First-principles data

hydroxylated MgO(111), with 13.1 bridging OH per nm², etch step *Mg + *OH + HF(g) + H2O(g) → *Mg-F + H2O(g) + H2O(g) (HF turning OH into H2O, with H2O as the proton's relay), 0.91 nm² cell | r2SCAN+rVV10 | product Mg-F bond length (new bond) 1.99 Å